At the r2SCAN with semicore states level, a Ga atom (bonded to 4 O at 1.85 to 1.89 Å) (the highest in coupling of 3 such) in amorphous oxide of In and Ga in the atomic ratio 1:5 (pristine, quenched model 7) (remark: such values missed their lab check; a learned potential made the glass) shows a ⁷¹Ga NMR quadrupolar coupling parameter C_Q of 24.2 MHz.
According to r2SCAN with semicore states, a Ga atom (bonded to 5 O at 1.84 to 2.12 Å) in amorphous InGaZnO_x (In/Ga/Zn molar ratio 1/4/1) (pristine, quenched model 6) (remark: such values missed their lab check; a learned potential made the glass; the sign means little, as η is near 1) has a ⁷¹Ga NMR quadrupolar coupling parameter C_Q of -17.4 MHz.
At the DFT (r2SCAN) level, a Ga atom (bonded to 4 O; 2.33 Å from the defect) at interstitial H (charge +1; as a hydroxyl; nearest metals Ga at 2.3 Å, Ga at 2.4 Å, Ga at 2.6 Å, Zn at 2.6 Å and Zn at 3.0 Å) in amorphous oxide of Ga and Zn in the atomic ratio 2:1 (remark: such values missed their lab check; a learned potential made the glass) shows a ⁷¹Ga NMR quadrupolar coupling parameter C_Q of 14.2 MHz and an asymmetry parameter η of the electric field gradient tensor of 0.88.
At the HSE06 on r2SCAN geometries level, a Ga atom (bonded to 4 O; 3.55 Å from the defect) at an O vacancy (charge +2; the missing O was bonded to 1 In and 2 Ga; nearest metals Ga at 2.2 Å, Ga at 2.3 Å, In at 2.5 Å, Ga at 2.8 Å and Ga at 3.6 Å) in amorphous oxide of In and Ga in the atomic ratio 1:1 (remark: such values missed their lab check; a learned potential made the glass) shows a ⁷¹Ga NMR quadrupolar coupling parameter C_Q of 14.9 MHz.
At the DFT (r2SCAN) level, a Ga atom (bonded to 5 O; 3.74 Å from the defect) at interstitial H (charge -1; as a hydroxyl; nearest metals Ga at 2.4 Å, Ga at 2.6 Å, Ga at 3.0 Å, Ga at 3.4 Å and Ga at 3.4 Å) in amorphous Ga2O3 (remark: such values missed their lab check; a learned potential made the glass; metals trap two of the electrons; includes a lasting rearrangement of the glass) shows a ⁷¹Ga NMR quadrupolar coupling parameter C_Q of -22.7 MHz and an asymmetry parameter η of the electric field gradient tensor of 0.19.
According to LAK on r2SCAN geometries, a Ga atom (bonded to 5 O at 1.85 to 2.02 Å) in amorphous oxide of Ga and Zn in the atomic ratio 5:1 (pristine, quenched model 4) (remark: such values missed their lab check; a learned potential made the glass; the sign means little, as η is near 1) has a ⁷¹Ga NMR quadrupolar coupling parameter C_Q of 11.6 MHz.
According to DFT (r2SCAN), a Ga atom (bonded to 4 O; 2.93 Å from the defect) at an O vacancy holding one H (charge +1; as H on metal; the missing O was bonded to 3 Ga; nearest metals Ga at 1.9 Å, Ga at 2.3 Å, Ga at 2.7 Å, Ga at 2.9 Å and Ga at 2.9 Å) in amorphous oxide of In and Ga in the atomic ratio 1:2 (remark: such values missed their lab check; a learned potential made the glass) has a ⁷¹Ga NMR quadrupolar coupling parameter C_Q of 22.9 MHz and an asymmetry parameter η of the electric field gradient tensor of 0.42.
According to LAK on r2SCAN geometries, a Ga atom (bonded to 5 O at 1.88 to 1.99 Å) in amorphous InGaZnO_x (In/Ga/Zn molar ratio 2/3/1) (pristine, quenched model 5) (remark: such values missed their lab check; a learned potential made the glass) has a ⁷¹Ga NMR quadrupolar coupling parameter C_Q of 19.4 MHz.
At the LAK on r2SCAN geometries level, a Ga atom (neighbours O at 1.83, 1.88 and 1.89 Å; H at 1.64 Å; nearest metal In at 3.08 Å; 1.64 Å from the defect) at an O vacancy holding two H (charge +2; as one H on metal and a hydroxyl; the missing O was bonded to 2 In and 2 Ga; nearest metals Ga at 1.7 Å, In at 2.3 Å, In at 2.4 Å, Ga at 2.6 Å and In at 3.5 Å) in amorphous InGaZnO_x (In/Ga/Zn molar ratio 3/2/1) (remark: such values missed their lab check; a learned potential made the glass) shows a ⁷¹Ga NMR quadrupolar coupling parameter C_Q of -18.0 MHz and an asymmetry parameter η of the electric field gradient tensor of 0.61.